With VASP (PBE-D3), we obtain for SiO₂ of zeolite framework type ATO at a temperature of 345 K and a pressure of 1 bar (20% Xe, balance Kr, regeneration at 0.02 bar) an adsorption working capacity of 0.548 mmol/g.